{"compound": "dissociation step *RuO(CH2CHCH2) → *RuO + *CH2CHCH2 on the (0001) facet of Ru", "method": "harmonic transition-state theory on rev-vdW-DF2", "remark": "this method missed its lab check on barriers", "log10 of the forward rate constant in s⁻¹ (200 °C)": 5.2, "log10 of the forward rate constant in s⁻¹ (300 °C)": 6.6, "log10 of the forward rate constant in s⁻¹ (400 °C)": 7.5, "log10 of the backward rate constant in s⁻¹ (300 °C, per site at unit coverages)": 6.9}